First-principles data

compound & case & theory & remark & result \\
\hline
reconstructed, unterminated β-Si₃N₄(0001) slab & one impact of a neutral 25 eV C atom, perpendicular impact on a slab at 0 K, lateral offsets of 1.78 Å from N lying 0.8 Å below the uppermost host atom and 0.46 Å from Si lying 1.9 Å below it, depth negative above that atom & r²SCAN molecular dynamics & one trajectory, not a mean & gain in potential energy (at 0.4 fs) -0.25 eV; gain in potential energy (at 3.6 fs) -0.58 eV; gain in potential energy (at 6.7 fs) -0.87 eV; gain in potential energy (at 9.8 fs) 0.00 eV; gain in potential energy (at 13.4 fs) 14.21 eV; gain in potential energy (at 14.5 fs) 16.37 eV \\
bare monoclinic HfO2(-111) & one impact of a neutral 50 eV Ar atom, incident at 55° from the normal, on a line that passes 1.49 Å from O 0.6 Å below the top and 0.70 Å from Hf 0.9 Å below the top, slab at 0 K, depths below the host's highest atom, negative above it & r²SCAN molecular dynamics & one trajectory, not a mean & gain in potential energy (at 25.9 fs) 0.18 eV; gain in potential energy (at 30.1 fs) 1.05 eV; gain in potential energy (at 43.5 fs) 8.64 eV; gain in potential energy (at 48.8 fs) 26.49 eV; gain in potential energy (at 55.7 fs) 16.43 eV; gain in potential energy (at 84.2 fs) 18.03 eV \\
surface formed when 5.1 F atoms per nm² are added to clean Si(100) with p(2×2) dimer buckling & recoil ejection of SiF from the surface, COM kick to SiF along the outward normal, E_recoil = 8.243 eV, 3 Si-Si bonds to slab, group's Si at depth 1.51 Å from topmost atom, A_cell = 1.18 nm², T = 0 K, one run & r²SCAN molecular dynamics & - & gain in potential energy (at 109.4 fs) 6.49 eV; gain in potential energy (at 135.55 fs) 6.58 eV \\
Si₀.₅Ge₀.₅(100)-2×1 passivated with one chlorine atom per dimer atom & one impact of a neutral 35 eV Ar atom, incidence angle 0° from the normal, aiming point displaced 0.1 Å from the centre of the widest gap between the outermost atoms, closest approach of the incident line 1.85 Å to Ge 1.2 Å down and 0.23 Å to Ge 2.5 Å down from the top, substrate temperature 0 K, depths taken below the uppermost host atom, with negative values above it & r²SCAN molecular dynamics & one trajectory, not a mean & gain in potential energy (at 31.3 fs) 1.13 eV; gain in potential energy (at 36.4 fs) 3.60 eV; gain in potential energy (at 48.8 fs) 24.25 eV; gain in potential energy (at 51.6 fs) 20.81 eV; gain in potential energy (at 108.8 fs) 19.95 eV; gain in potential energy (at 180.2 fs) 14.77 eV \\
bare GaN(10-10) & one impact of a neutral 15 eV Ar atom, incident along the normal, aimed at a point 0.1 Å from the middle of the widest gap between the top atoms, on a line that passes 1.64 Å from N at the top and 1.73 Å from Ga 0.3 Å below the top, slab at 0 K, depths below the host's highest atom, negative above it & r²SCAN molecular dynamics & one trajectory, not a mean & gain in potential energy (at 1.3 fs) -0.04 eV; gain in potential energy (at 8.9 fs) -0.01 eV; gain in potential energy (at 16.5 fs) 0.40 eV; gain in potential energy (at 24.3 fs) 2.17 eV; gain in potential energy (at 34.2 fs) 7.32 eV; gain in potential energy (at 40 fs) 10.04 eV \\
α-cristobalite SiO₂(101) bearing 4.9 single silanols per nm² plus 2.5 added HF per nm² & one impact of a neutral 50 eV Ar atom, incident along the surface normal, aim point 0.1 Å from the topmost Si, trajectory 0.65 Å from F (0.4 Å above the top) and 0.10 Å from Si (1.1 Å below the top), T = 0 K, depth measured down from the topmost host atom (negative above) & r²SCAN molecular dynamics & the total energy wasn't well conserved; one trajectory, not a mean & gain in potential energy (at 226.9 fs) 15.98 eV; gain in potential energy (at 550.6 fs) 9.87 eV \\
monolayer of MoS2, then modified (added O: 5.7 per nm²) & recoil ejection of SO2 from the surface, kick along the outward normal to the group SO2 as a whole, which has 2 S-O and 1 S-Mo bonds to the surface and whose S lies 1.18 Å below the highest atom, 1.40 nm² cell at 0 K, one trajectory after a recoil of 3.316 eV & r²SCAN molecular dynamics & may be off, as the trajectory didn't conserve energy well & gain in potential energy (at 18.86 fs) 1.00 eV; gain in potential energy (at 51.03 fs) 1.25 eV; gain in potential energy (at 102.03 fs) 1.76 eV; gain in potential energy (at 153.03 fs) 2.37 eV \\
clean TiN(100) & one impact of a neutral 15 eV Ar atom, along the normal, targeting a point 0.1 Å from the highest Ti, on a line 0.10 Å from Ti 0.2 Å under the top and 0.10 Å from N 2.2 Å under the top, slab at 0 K, depths under the host's highest atom (negative = above) & r²SCAN molecular dynamics & one trajectory, not a mean & gain in potential energy (at 1.3 fs) -0.02 eV; gain in potential energy (at 8.9 fs) -0.05 eV; gain in potential energy (at 16.6 fs) -0.03 eV; gain in potential energy (at 24.2 fs) 0.63 eV; gain in potential energy (at 32.7 fs) 7.18 eV; gain in potential energy (at 36.7 fs) 9.86 eV \\